In the lab, SrN6 (Fddd) shows a static permittivity of 8.3. According to r²SCAN, SrN₆ (space group Fddd, no. 70) has a total (electronic + ionic) dielectric constant of 6.